Calculated properties

With r²SCAN, we obtain for Ta3VO10 (space group P1) an average bond length from V to its 6 closest atoms of 1.920 Å. With r²SCAN+D3(BJ), we obtain for V3NbS8 (space group No. 44) an average bond length from V to its 6 closest atoms of 2.370 Å.